## isolated neutral La–Pt atom pair, pair energy minus the sum of the isolated-atom energies, lowest state found
scalar-relativistic r2SCAN results
remark: not checked against measurements; r2SCAN's free La atom has a configuration that isn't the lowest in ωB97M-V; lacks spin-orbit coupling, which matters here
interaction potential at an internuclear distance of 2 Å: -4.574 eV
interaction potential at an internuclear distance of 2.2 Å: -6.138 eV

## isolated neutral Pt–Bi atom pair, pair energy minus the sum of the isolated-atom energies, lowest state found
scalar-relativistic Hartree-Fock results
remark: not checked against measurements; lacks spin-orbit coupling, which matters here
interaction potential at an internuclear distance of 1.2 Å: 170.8 eV
interaction potential at an internuclear distance of 1.3 Å: 112.1 eV
interaction potential at an internuclear distance of 1.4 Å: 73.05 eV
interaction potential at an internuclear distance of 1.5 Å: 47.50 eV
interaction potential at an internuclear distance of 1.6 Å: 30.72 eV
interaction potential at an internuclear distance of 1.8 Å: 12.10 eV

## an isolated pair of neutral Si and Br atoms, lowest electronic state found, relative to the separate atoms
scalar-relativistic LDA results
remark: not checked against measurements
interaction potential at an internuclear distance of 1.1 Å: 59.84 eV
interaction potential at an internuclear distance of 1.2 Å: 38.78 eV
interaction potential at an internuclear distance of 1.3 Å: 24.01 eV
interaction potential at an internuclear distance of 1.4 Å: 13.84 eV
interaction potential at an internuclear distance of 1.5 Å: 6.972 eV
interaction potential at an internuclear distance of 1.6 Å: 2.419 eV

## isolated neutral Al–Br atom pair, pair energy minus the sum of the isolated-atom energies, lowest state found
scalar-relativistic ωB97M-V results
remark: not checked against measurements
interaction potential at an internuclear distance of 0.2 Å: 8661.0 eV
interaction potential at an internuclear distance of 0.25 Å: 5419.5 eV
interaction potential at an internuclear distance of 0.3 Å: 3534.6 eV
interaction potential at an internuclear distance of 0.35 Å: 2399.3 eV
interaction potential at an internuclear distance of 0.4 Å: 1697.2 eV
interaction potential at an internuclear distance of 0.45 Å: 1245.9 eV

## an isolated pair of neutral Ge and Sr atoms, lowest electronic state found, relative to the separate atoms
scalar-relativistic PBE0 results
remark: not checked against measurements
interaction potential at an internuclear distance of 0.3 Å: 7839.7 eV
interaction potential at an internuclear distance of 0.35 Å: 5276.1 eV
interaction potential at an internuclear distance of 0.4 Å: 3680.1 eV
interaction potential at an internuclear distance of 0.45 Å: 2620.8 eV
interaction potential at an internuclear distance of 0.5 Å: 1927.6 eV
interaction potential at an internuclear distance of 0.6 Å: 1080.2 eV

## an isolated pair of neutral Al and Tl atoms, lowest electronic state found, relative to the separate atoms
scalar-relativistic ωB97M-V results
remark: not checked against measurements
interaction potential at an internuclear distance of 0.6 Å: 870.3 eV
interaction potential at an internuclear distance of 0.7 Å: 523.0 eV
interaction potential at an internuclear distance of 0.8 Å: 330.0 eV
interaction potential at an internuclear distance of 0.9 Å: 210.2 eV

## an isolated pair of neutral Al and Ni atoms, lowest electronic state found, relative to the separate atoms
scalar-relativistic ωB97M-V results
remark: not checked against measurements
interaction potential at an internuclear distance of 0.2 Å: 6966.3 eV
interaction potential at an internuclear distance of 0.25 Å: 4442.3 eV
interaction potential at an internuclear distance of 0.3 Å: 2902.4 eV
interaction potential at an internuclear distance of 0.35 Å: 1957.5 eV
interaction potential at an internuclear distance of 0.4 Å: 1366.5 eV
interaction potential at an internuclear distance of 0.45 Å: 979.9 eV

## isolated neutral Ni–Hg atom pair, pair energy minus the sum of the isolated-atom energies, lowest state found
scalar-relativistic MP2 results
remark: not checked against measurements; less sure, as one determinant describes the pair poorly
interaction potential at an internuclear distance of 1.8 Å: 4.750 eV

## isolated neutral Mg–Tl atom pair, pair energy minus the sum of the isolated-atom energies, lowest state found
scalar-relativistic CCSD(T) results
remark: not checked against measurements
interaction potential at an internuclear distance of 0.45 Å: 2007.0 eV
interaction potential at an internuclear distance of 0.5 Å: 1461.7 eV
interaction potential at an internuclear distance of 0.6 Å: 817.2 eV
interaction potential at an internuclear distance of 0.7 Å: 489.5 eV

## an isolated pair of neutral Be and Hg atoms, lowest electronic state found, relative to the separate atoms
scalar-relativistic LDA results
remark: not checked against measurements
interaction potential at an internuclear distance of 1 Å: 46.32 eV
interaction potential at an internuclear distance of 1.1 Å: 30.23 eV
interaction potential at an internuclear distance of 1.2 Å: 20.04 eV
interaction potential at an internuclear distance of 1.3 Å: 13.37 eV
interaction potential at an internuclear distance of 1.4 Å: 8.894 eV
interaction potential at an internuclear distance of 1.5 Å: 5.853 eV

## isolated neutral Ge–Bi atom pair, pair energy minus the sum of the isolated-atom energies, lowest state found
scalar-relativistic CCSD(T) results
remark: not checked against measurements
interaction potential at an internuclear distance of 0.8 Å: 596.5 eV
interaction potential at an internuclear distance of 0.9 Å: 365.6 eV
interaction potential at an internuclear distance of 1 Å: 226.0 eV

## isolated neutral F–Ru atom pair, pair energy minus the sum of the isolated-atom energies, lowest state found
scalar-relativistic CCSD(T) results
remark: not checked against measurements
interaction potential at an internuclear distance of 0.3 Å: 3036.3 eV
interaction potential at an internuclear distance of 0.35 Å: 2067.2 eV
interaction potential at an internuclear distance of 0.4 Å: 1466.5 eV
interaction potential at an internuclear distance of 0.45 Å: 1071.6 eV
interaction potential at an internuclear distance of 0.5 Å: 790.9 eV
interaction potential at an internuclear distance of 0.6 Å: 425.4 eV